Simulation summary

We ran r²SCAN on Al3TcZr2 (P63/mmc) and found that its calculated density is 5.75 g/cm³, its energy relative to competing phases is -21 meV/atom, its cohesive energy E_c is 5.34 eV atom⁻¹ and its density of states at the Fermi energy is 0.53 per eV per atom. We ran r²SCAN on G-phase Ni16Cr6Si7 and found that its calculated density is 7.16 g/cm³, its energy relative to competing phases is -31 meV/atom, its cohesive energy E_c is 4.84 eV atom⁻¹ and its density of states at the Fermi energy is 0.57 per eV per atom. We ran r²SCAN on Mg3Li2Si2 (R-3m) and found that its calculated density is 1.91 g/cm³, its energy relative to competing phases is 45 meV/atom, its cohesive energy E_c is 2.72 eV atom⁻¹ and its density of states at the Fermi energy is 0.12 per eV per atom. We ran r²SCAN on Pd2Mn (Pnma) and found that its calculated density is 9.98 g/cm³, its energy relative to competing phases is -14 meV/atom, its cohesive energy E_c is 4.26 eV atom⁻¹ and its density of states at the Fermi energy is 0.20 per eV per atom. When BiCuSr (P63/mmc) is calculated with r²SCAN, the calculated density is 7.20 g/cm³, the cohesive energy E_c is 3.30 eV atom⁻¹ and the density of states at the Fermi energy is 0.01 per eV per atom. When Ba2ZnAs2 (Ibam) is calculated with r²SCAN, the calculated density is 5.29 g/cm³, the energy relative to competing phases is -65 meV/atom and the cohesive energy E_c is 3.42 eV atom⁻¹. We ran r2SCAN+rVV10 on BaAlO4B (P-6) and found that its calculated density is 4.60 g/cm³, its energy relative to competing phases is 86 meV/atom and its cohesive energy E_c is 6.46 eV atom⁻¹. We ran r²SCAN on chalcopyrite BeGeP2 and found that its calculated density is 3.40 g/cm³, its energy relative to competing phases is -40 meV/atom and its cohesive energy E_c is 3.95 eV atom⁻¹.